Computed values

compound; space group; method; mean Bader charge (K) [e]; mean Bader charge (In) [e]; mean Bader charge (Br) [e]
InKBr4; Pnna, orthorhombic; r2SCAN+rVV10; 0.86; 1.46; -0.58